| crystal | symmetry | system | functional | remark | result |
|---|---|---|---|---|---|
| clean W(110) compared with amorphous HfO2 with an OH density of 6.7 nm⁻² | - | initial uptake of MoO2Cl2 after the inhibitor butanal (100 Pa; a layer with a one-molecule gap in each cell wherever it stays), 10 Pa precursor partial pressure | transition-state theory on rev-vdW-DF2//r2SCAN+rVV10 (no better than guessing on published processes) | this method missed its lab check on sticking probabilities; first steps on ideal surfaces, not a film's selectivity; one patch of a glass that a learned potential made; this approach missed its lab check on selectivity; uptake on HfO2 is rough; uptake on W(110) may be too high | log10 of the uptake rate on W(110) over that on HfO2 (250 °C) 0.0; log10 of the uptake rate on W(110) over that on HfO2 (400 °C) 0.1; log10 of the uptake rate on W(110) over that on HfO2 (550 °C) 0.4 |
| amorphous In-Ga-Zn oxide (In:Ga:Zn = 1:2:1) | - | Ga atom (bonded to 5 O; 3.88 Å from the defect) at interstitial H (charge +1; as a hydroxyl; nearest metals Zn at 2.3 Å, Ga at 2.5 Å, In at 2.7 Å, Zn at 2.8 Å and Ga at 3.0 Å) | DFT-r2SCAN | such values missed their lab check; a learned potential made the glass; includes a lasting rearrangement of the glass | quadrupole coupling C_Q of ⁷¹Ga 10.7 MHz; field-gradient asymmetry η 0.54 |
| clean GaN(10-10) surface | - | reaction NH3(g) → NH2* + H* (dissociative adsorption; NH2 goes to the Al atom and H to the N atom) at two bonded surface atoms (bare Al and bare N), lateral cell area of 1.32 nm² | rev-vdW-DF2//r2SCAN+rVV10 | r2SCAN+rVV10 missed its lab check on barriers; a state may be no true minimum | reverse barrier 1.05 eV |
| Mo(CH3C(O)CHC(CH2)O)* → Mo* + CH3C(O)CHC(CH2)O* on Mo(111) | - | - | harmonic transition-state theory on r2SCAN+rVV10//rev-vdW-DF2 | the same calculation in rev-vdW-DF2 missed its lab check on barriers; the barrier may be far too high, as the path may not begin at the reactant's lowest pose | log10 of the forward rate constant in s⁻¹ (200 °C) 9.2; log10 of the forward rate constant in s⁻¹ (300 °C) 10.0; log10 of the forward rate constant in s⁻¹ (400 °C) 10.5; log10 of the backward rate constant in s⁻¹ (300 °C, per site at unit coverages) 10.9 |
| gas-phase reaction MoF6 + Si(NH2)4 → Mo(NH2)F5 + SiF(NH2)3 | - | second reactant: a molecular model of an amino group; surface modeled: silicon nitride | PBE0-D3(BJ)//ωB97X-D3(BJ) | not checked against measurements | activation enthalpy at 298 K (from separated reactants, singlet path) 18.8 kJ/mol |
| metallic rhodium | Fm-3m, cubic | interstitial F atom at an intrinsic stacking fault (ISF) on (111) | DFT-r2SCAN | not checked against measurements | segregation energy (on the lowest site in the fault, negative if bound) -0.033 eV |
| Tc–Os pair (neutral atoms, isolated) | - | classical trajectories on the repulsive branch of the lowest potential curve found, at the stated c.m. energy | scalar-relativistic ωB97M-V | not checked against measurements | momentum-transfer cross section (at 100 eV) 4.73 Å²; momentum-transfer cross section (at 300 eV) 3.26 Å²; momentum-transfer cross section (at 1000 eV) 1.96 Å²; momentum-transfer cross section (at 3000 eV) 1.11 Å² |
| gas-phase reaction SiMe2(OMe)2 → SiMe(OMe)2 + Me | - | - | ωB97M(2)//PBE0-D3(BJ) | - | bond dissociation enthalpy at 298 K 405.8 kJ/mol |
| β-Si3N4(0001) with 6.0 surface NH2 and 6.0 surface NH species per square nanometre | - | reaction N-H* + MoCl5 → N-MoCl4* + HCl (first ligand exchange), lateral cell area of 1.50 nm² | rev-vdW-DF2//r2SCAN+rVV10 | not checked against measurements; includes a rearrangement after desorption; other bonds change too | desorption energy of the gaseous product -0.74 eV |
| Cl-terminated (-111) surface of monoclinic HfO2 with 9.2 Cl atoms per nm² | - | reaction HfH* + Cl* + H2(g) → HfH2* + HCl(g) at a top Hf atom (originally bonded to 4 O and 3 Cl), A = 1.31 nm² per surface cell | r2SCAN+rVV10 | not checked against measurements; includes the strain of a crowded layer; may include a rearrangement of the surface | reaction energy of the ligand's uptake 1.31 eV |
| Σ41 (540)[001] symmetric tilt grain boundary in fcc Au | - | - | RPBE | the same calculation in r2SCAN missed its lab check; may depend on the cell's size; sensitive to the k-points | grain boundary energy 0.211 J/m² |
| dissociative electron capture by gaseous Ni(O)H to give NiH⁻ and atomic oxygen | - | - | B2GP-PLYP-D3(BJ)//ωB97X-D3(BJ) | not checked against measurements; a ground state's spin is unsure | thermochemical threshold energy at 0 K 2.74 eV |